1. F3 In1 K1 [R-3]: PBEsol Voigt–Reuss–Hill shear modulus 8.78 GPa, VRH Young's modulus 24.25 GPa, elastic tensor component C11 59.78 GPa, elastic tensor component C12 36.98 GPa, elastic tensor component C13 22.29 GPa, elastic tensor component C33 37.47 GPa
2. Cd1 S5 Se1 Zn5 [P2]: Stillinger-Weber (force field) Voigt–Reuss–Hill shear modulus 33.80 GPa, VRH Young's modulus 88.96 GPa, highest zone-center phonon frequency of the computed cell 458.9 cm-1, ΔH_mix relative to Zn6S5Se (C222) and Cd6S5Se (C222) 9.668 meV/atom, VRH Poisson's ratio 0.316, polycrystalline longitudinal sound velocity 5.335 km s⁻¹
3. Co1 Rh2 S2 Se2 [Imma]: SevenNet-0 (machine-learned potential) Voigt–Reuss–Hill shear modulus 21.66 GPa, VRH Young's modulus 60.35 GPa, highest zone-center phonon frequency of the computed cell 319.1 cm-1, VRH Poisson's ratio 0.393, polycrystalline longitudinal sound velocity 4.338 km s⁻¹, polycrystalline shear wave velocity 1.821 km s⁻¹
4. Ba1 In2 Ir4 Sn4 [I-42m]: MACE-MPA-0 (machine-learned potential) Voigt–Reuss–Hill shear modulus 50.04 GPa, VRH Young's modulus 130.4 GPa, elastic tensor component C11 190.2 GPa, elastic tensor component C12 53.08 GPa, elastic tensor component C13 78.86 GPa, elastic tensor component C33 191.7 GPa
5. cubic KTaO3: LDA Voigt–Reuss–Hill shear modulus 139.5 GPa, VRH Young's modulus 346.1 GPa, VRH Poisson's ratio 0.241, polycrystalline longitudinal sound velocity 7.514 km s⁻¹, polycrystalline shear wave velocity 4.392 km s⁻¹, ΘD (elastic) 628.0 K [lab value: shear modulus 124 GPa, Young's modulus 316 GPa, Poisson's ratio 0.27, Debye temperature 311 K (single crystal)]
6. Mg1 S3 Y2 [I4/mmm]: MACE-MPA-0 (machine-learned potential) Voigt–Reuss–Hill shear modulus 44.81 GPa, VRH Young's modulus 114.5 GPa, elastic tensor component C11 142.6 GPa, elastic tensor component C12 75.31 GPa, elastic tensor component C13 41.64 GPa, elastic tensor component C33 170.8 GPa
7. Ru2Co2NiAl5 [R-3m]: SevenNet-l3i5 (machine-learned potential) Voigt–Reuss–Hill shear modulus 69.17 GPa, VRH Young's modulus 185.8 GPa, elastic tensor component C11 291.4 GPa, elastic tensor component C12 145.4 GPa, elastic tensor component C13 152.1 GPa, elastic tensor component C33 291.3 GPa
8. N1 O2 Tl1 [P3_121]: MACE-MPA-0 (machine-learned potential) Voigt–Reuss–Hill shear modulus 3.59 GPa, VRH Young's modulus 10.21 GPa, elastic tensor component C11 26.92 GPa, elastic tensor component C12 17.53 GPa, elastic tensor component C13 17.78 GPa, elastic tensor component C33 39.06 GPa